Computed values

formula & symmetry & system & theory & remark & mean of the two principal surface stresses (tension positive) [N/m] \\
\hline
tetragonal Sc5Bi4Te (110) surface & I4/m, No. 87 & half a plane of ScTe termination above ScBi & r²SCAN+rVV10 & - & 0.9 \\
Co2CrGa & Fm-3m & (110) surface, ending in Co2CrGa over Co2CrGa & DFT (r2SCAN) & - & 0.7 \\
rhombohedral TlTmS2 (0001) surface & R-3m, No. 166 & half a plane of Tl termination above S & r²SCAN+rVV10 & 4f levels left out & 0.3 \\
hexagonal Sc3IrGa3Ge2 (10-10) surface & P-62m, No. 189 & Sc termination above Ge & DFT (r2SCAN) & - & 1.5 \\